{"compound": "Y2Pt5Zn5", "space_group": "Pmmm", "method": "r²SCAN", "Y-4d N(E_F) per eV per Y atom": 0.84, "Pt-5d N(E_F) per eV per Pt atom": 0.19, "Zn-3d N(E_F) per eV per Zn atom": 0.013}